Calculated properties

Within transition-state theory on r2SCAN+rVV10, isolated Co_ad on Ru(0001) with a 1/4 ML S adlayer (remark: not checked against measurements; the added element's arrangement is assumed) is found to have a per-path rate constant for hopping in the lowest-barrier direction at 25 °C of 2.1e+06 s⁻¹, a per-path rate constant for hopping in the lowest-barrier direction at 100 °C of 3.7e+07 s⁻¹, a per-path rate constant for hopping in the lowest-barrier direction at 250 °C of 9.6e+08 s⁻¹ and a per-path rate constant for hopping in the lowest-barrier direction at 400 °C of 5.9e+09 s⁻¹.

one Cl adatom on bare c-TaN(100) (distorted) was studied in transition-state theory on rev-vdW-DF2 (remark: the same calculation in r2SCAN+rVV10 missed its lab check on barriers; a soft, vacancy-free slab, unlike the real crystal), where its per-path rate constant for hopping in the lowest-barrier direction at 25 °C equals 5.8e+06 s⁻¹, its per-path rate constant for hopping in the lowest-barrier direction at 100 °C equals 7.8e+07 s⁻¹, its per-path rate constant for hopping in the lowest-barrier direction at 250 °C equals 1.5e+09 s⁻¹ and its per-path rate constant for hopping in the lowest-barrier direction at 400 °C equals 7.7e+09 s⁻¹.

a single Rh adatom on a pseudomorphic Rh bilayer on the Ir(111) surface was studied in transition-state theory on RPBE with PBEsol's prefactor (remark: not checked against measurements; functionals disagree on its spin; the added element's arrangement is assumed), where its per-path rate constant for hopping in the lowest-barrier direction at 25 °C equals 8.1e+08 s⁻¹, its per-path rate constant for hopping in the lowest-barrier direction at 100 °C equals 4.2e+09 s⁻¹, its per-path rate constant for hopping in the lowest-barrier direction at 250 °C equals 2.7e+10 s⁻¹ and its per-path rate constant for hopping in the lowest-barrier direction at 400 °C equals 7.5e+10 s⁻¹.

Within transition-state theory on RPBE, a single Mo adatom on Co(0001) with 0.25 ML Ni substituted into the top layer (remark: not checked against measurements; functionals disagree on its spin; the added element's arrangement is assumed) is found to have a per-path rate constant for hopping in the lowest-barrier direction at 25 °C of 2700 s⁻¹, a per-path rate constant for hopping in the lowest-barrier direction at 100 °C of 170000 s⁻¹, a per-path rate constant for hopping in the lowest-barrier direction at 250 °C of 2e+07 s⁻¹ and a per-path rate constant for hopping in the lowest-barrier direction at 400 °C of 2.8e+08 s⁻¹.

a single Ru adatom on Cu(111) with 0.25 ML Co substituted into the top layer was studied in transition-state theory on PBEsol (remark: not checked against measurements; a lower site may have been missed; a lower route may have been missed; the added element's arrangement is assumed), where its per-path rate constant for hopping in the lowest-barrier direction at 25 °C equals 0.00020 s⁻¹, its per-path rate constant for hopping in the lowest-barrier direction at 100 °C equals 0.31 s⁻¹, its per-path rate constant for hopping in the lowest-barrier direction at 250 °C equals 1300 s⁻¹ and its per-path rate constant for hopping in the lowest-barrier direction at 400 °C equals 140000 s⁻¹.

Within transition-state theory on HSE06//r2SCAN+rVV10 with r2SCAN+rVV10's prefactor, a single Ga adatom on bare Si(100), with buckled dimers (p(2×2)) (remark: the same calculation in r2SCAN+rVV10 missed its lab check on barriers; may depend on the cell and k-mesh) is found to have a per-path rate constant for hopping in the lowest-barrier direction at 25 °C of 3.8e+06 s⁻¹, a per-path rate constant for hopping in the lowest-barrier direction at 100 °C of 6.3e+07 s⁻¹, a per-path rate constant for hopping in the lowest-barrier direction at 250 °C of 1.5e+09 s⁻¹ and a per-path rate constant for hopping in the lowest-barrier direction at 400 °C of 8.9e+09 s⁻¹.

Within transition-state theory on r2SCAN+rVV10 with PBEsol's prefactor, an adsorbed Cu monomer on a pseudomorphic Ti double layer on Ta(110) (remark: not checked against measurements; the added element's arrangement is assumed) is found to have a per-path rate constant for hopping in the lowest-barrier direction at 25 °C of 9.9e+09 s⁻¹ and a per-path rate constant for hopping in the lowest-barrier direction at 100 °C of 2.8e+10 s⁻¹.

a single Ru adatom on Mo(110) with 0.25 ML Cr substituted into the top layer was studied in transition-state theory on r2SCAN+rVV10 with PBEsol's prefactor (remark: not checked against measurements; the added element's arrangement is assumed), where its per-path rate constant for hopping in the lowest-barrier direction at 25 °C equals 8.3 s⁻¹, its per-path rate constant for hopping in the lowest-barrier direction at 100 °C equals 1600 s⁻¹, its per-path rate constant for hopping in the lowest-barrier direction at 250 °C equals 660000 s⁻¹ and its per-path rate constant for hopping in the lowest-barrier direction at 400 °C equals 1.8e+07 s⁻¹.

Within transition-state theory on RPBE with r2SCAN+rVV10's prefactor, an isolated B adatom on the bare TiN(100) surface (remark: the same calculation in r2SCAN+rVV10 missed its lab check on barriers) is found to have a per-path rate constant for hopping in the lowest-barrier direction at 25 °C of 5.2e-06 s⁻¹, a per-path rate constant for hopping in the lowest-barrier direction at 100 °C of 0.022 s⁻¹, a per-path rate constant for hopping in the lowest-barrier direction at 250 °C of 290 s⁻¹ and a per-path rate constant for hopping in the lowest-barrier direction at 400 °C of 58000 s⁻¹.

an isolated F adatom on Ni(111) was studied in transition-state theory on r2SCAN+rVV10 with RPBE's prefactor (remark: this method missed its lab check on barriers), where its per-path rate constant for hopping in the lowest-barrier direction at 25 °C equals 9.3e+08 s⁻¹, its per-path rate constant for hopping in the lowest-barrier direction at 100 °C equals 4.9e+09 s⁻¹, its per-path rate constant for hopping in the lowest-barrier direction at 250 °C equals 3.2e+10 s⁻¹ and its per-path rate constant for hopping in the lowest-barrier direction at 400 °C equals 9.2e+10 s⁻¹.

Within transition-state theory on HSE06//r2SCAN+rVV10 with r2SCAN+rVV10's prefactor, an isolated Au adatom on the bare AlN(10-10) surface (remark: the same calculation in r2SCAN+rVV10 missed its lab check on barriers) is found to have a per-path rate constant for hopping in the lowest-barrier direction at 25 °C of 32 s⁻¹, a per-path rate constant for hopping in the lowest-barrier direction at 100 °C of 5400 s⁻¹, a per-path rate constant for hopping in the lowest-barrier direction at 250 °C of 1.9e+06 s⁻¹ and a per-path rate constant for hopping in the lowest-barrier direction at 400 °C of 4.8e+07 s⁻¹.

Within transition-state theory on r2SCAN+rVV10, one Al adatom on Al(111) with substitutional Zn at x = 0.25 in the first atomic layer (remark: not checked against measurements; the added element's arrangement is assumed) is found to have a per-path rate constant for hopping in the lowest-barrier direction at 25 °C of 2.3e+10 s⁻¹ and a per-path rate constant for hopping in the lowest-barrier direction at 100 °C of 6.4e+10 s⁻¹.

an isolated Ir adatom on W(110) was studied in transition-state theory on PBEsol with r2SCAN+rVV10's prefactor (remark: the same calculation in r2SCAN+rVV10 missed its lab check on barriers), where its per-path rate constant for hopping in the lowest-barrier direction at 25 °C equals 0.00041 s⁻¹, its per-path rate constant for hopping in the lowest-barrier direction at 100 °C equals 0.50 s⁻¹, its per-path rate constant for hopping in the lowest-barrier direction at 250 °C equals 1700 s⁻¹ and its per-path rate constant for hopping in the lowest-barrier direction at 400 °C equals 150000 s⁻¹.

an isolated Co adatom on the bare GaAs(110) surface was studied in transition-state theory on r2SCAN+rVV10 (remark: this method missed its lab check on barriers; it lies within the top layers, so is no ordinary adatom; assumes that the spin changes freely along the path), where its per-path rate constant for hopping in the lowest-barrier direction at 25 °C equals 33000 s⁻¹, its per-path rate constant for hopping in the lowest-barrier direction at 100 °C equals 1.3e+06 s⁻¹, its per-path rate constant for hopping in the lowest-barrier direction at 250 °C equals 9.2e+07 s⁻¹ and its per-path rate constant for hopping in the lowest-barrier direction at 400 °C equals 9.6e+08 s⁻¹.

Within transition-state theory on HSE06//r2SCAN+rVV10 with r2SCAN+rVV10's prefactor, a single Ni adatom on monolayer MoS2 under 1.5% of biaxial tension (remark: the same calculation in r2SCAN+rVV10 missed its lab check on barriers) is found to have a per-path rate constant for hopping in the lowest-barrier direction at 25 °C of 1.5 s⁻¹, a per-path rate constant for hopping in the lowest-barrier direction at 100 °C of 500 s⁻¹, a per-path rate constant for hopping in the lowest-barrier direction at 250 °C of 370000 s⁻¹ and a per-path rate constant for hopping in the lowest-barrier direction at 400 °C of 1.4e+07 s⁻¹.

Within transition-state theory on RPBE, a single Rh adatom on a bilayer of Cu adopting the in-plane lattice of Rh(111) (remark: not checked against measurements; the added element's arrangement is assumed; the prefactor is assumed, and may be tenfold off; only a scale, as the barrier is under 3 kT) is found to have a per-path rate constant for hopping in the lowest-barrier direction at 25 °C of 1.1e+12 s⁻¹, a per-path rate constant for hopping in the lowest-barrier direction at 100 °C of 1.9e+12 s⁻¹, a per-path rate constant for hopping in the lowest-barrier direction at 250 °C of 4e+12 s⁻¹ and a per-path rate constant for hopping in the lowest-barrier direction at 400 °C of 6.5e+12 s⁻¹.